Crystal, Space group, Case, Theory, Typical Ta–Ta NN distance [angstrom], Typical d_NN(Ta→Ti) [angstrom], Typical d_NN(Ta→N) [angstrom], Typical Ti–Ti NN distance [angstrom], Typical d_NN(Ti→N) [angstrom], Typical N–N NN distance [angstrom]
titanium mononitride (TiN), "Fm-3m, No. 225", "random distribution of Ta on the Ti sublattice, defect-to-lattice-site ratio 12.0:100, corresponding to 24% of the titanium positions", PBEsol, 3.02, 2.99, 2.13, 2.96, 2.09, 2.97